| formula | symmetry | case | theory | remark | result |
|---|---|---|---|---|---|
| cubic scandium oxide | Ia-3, No. 206 | Sc vacancy paired with an interstitial H atom, charge -2, C1 symmetry, local vibrational mode: the highest of 3, mainly a stretch of O-H | r2SCAN | rough, as the stretch pulls hard on its neighbours | isotope shift of the harmonic wavenumber (D in place of the defect's H) -923.3 cm-1; harmonic H/D wavenumber ratio (D in place of the defect's H) 1.372; isotope shift of the harmonic wavenumber (¹⁸O in place of ¹⁶O at an O 0.98 Å from the defect's H) -11.3 cm-1 |
| rutile germanium dioxide | - | substitutional N on the O site paired with an interstitial H atom, charge +1, Cs symmetry, local vibrational mode: the 2nd highest of 3, a bend or wag of H across its bond to O | r2SCAN | - | isotope shift of the harmonic wavenumber (D in place of the defect's H) -349.7 cm-1; harmonic H/D wavenumber ratio (D in place of the defect's H) 1.376; isotope shift of the harmonic wavenumber (¹⁸O in place of ¹⁶O at an O 0.99 Å from the defect's H) -1.6 cm-1 |
| monoclinic gallium oxide | - | substitutional Li on the Ga site paired with substitutional N on the O site, charge +3, at a 4-fold site of Ga and a 3-fold site of O, C1 symmetry, local vibrational mode: the 3rd highest of 3 | r2SCAN | its lab check passed, but had no case like this; may lie within the host's longitudinal optical band | isotope shift of the harmonic wavenumber (⁶Li in place of ⁷Li at the defect's Li) 19.0 cm-1 |
| gallium nitride | - | substitutional Li on the Ga site paired with substitutional Si on the Ga site, charge 0, Cs symmetry, local vibrational mode: the highest of 11, mainly a stretch of N-Si | r2SCAN | - | isotope shift of the harmonic wavenumber (³⁰Si in place of ²⁸Si at the defect's Si) -6.4 cm-1; isotope shift of the harmonic wavenumber (¹⁵N in place of ¹⁴N at an N 1.73 Å from the defect's Si) -20.0 cm-1 |